First-principles data

## Li2HgSiO4 in #121
r²SCAN+rVV10 results
magnetization M: 0.00 μB/atom

## Fe4Co8Ga3Si in #166
r2SCAN meta-GGA results
magnetization M: 1.32 μB/atom

## K2NaGaP2 in #72
HSE06 hybrid DFT results
magnetization M: 0.00 μB/atom

## Cs2NaYBr6 in #87
r²SCAN+rVV10 results
magnetization M: 0.00 μB/atom

## ScAlCO in R-3m
r²SCAN+rVV10 results
magnetization M: 0.00 μB/atom

## HgGeN2 in #33
HSE06 hybrid DFT results
magnetization M: 0.00 μB/atom

## TKPP in #194
HSE06 hybrid DFT results
magnetization M: 0.00 μB/atom

## LuAg16Ga7B8Se32 in #82
HSE06 hybrid DFT results
magnetization M: 0.00 μB/atom

## BaCa2Ga6O12 in P-6
HSE06 hybrid DFT results
magnetization M: 0.00 μB/atom

## V5SiC2 in #71
r2SCAN meta-GGA results
magnetization M: 0.00 μB/atom

## Li2Mg2Ag5 in #2
r2SCAN meta-GGA results
magnetization M: 0.00 μB/atom

## TlSr7Mg16O24 in Fmmm
r2SCAN meta-GGA results
magnetization M: 0.00 μB/atom

## TbSb3S6 in #11
r²SCAN+rVV10 results
remark: 4f moments left out
magnetization M: 0.00 μB/atom

## SmTaN2 in #62
r2SCAN meta-GGA results
remark: 4f moments left out
magnetization M: 0.00 μB/atom

## YCCl in #12
r²SCAN+rVV10 results
magnetization M: 0.00 μB/atom

## chalcopyrite zinc tin antimonide
HSEsol results
magnetization M: 0.00 μB/atom

## Rb2Li2SiO4 in #2
r2SCAN meta-GGA results
magnetization M: 0.00 μB/atom

## Sb3Te2 in #12
r²SCAN+D4 results
magnetization M: 0.00 μB/atom

## FeB-type LaCu
r²SCAN+rVV10 results
magnetization M: 0.00 μB/atom

## Re3Fe in #139
r2SCAN meta-GGA results
magnetization M: 0.00 μB/atom

## cubic perovskite lanthanum aluminum oxide
r2SCAN meta-GGA results
magnetization M: 0.00 μB/atom

## Li6Ag5Cd in C2/m
r2SCAN meta-GGA results
magnetization M: 0.00 μB/atom

## hollandite-type AgMn4O8
HSE06 hybrid DFT results
remark: the magnetic order is undecided
magnetization M: 1.00 μB/atom

## Sr16CuNi15O48 in #2
r²SCAN+U results
remark: the magnetic order is undecided
magnetization M: 0.01 μB/atom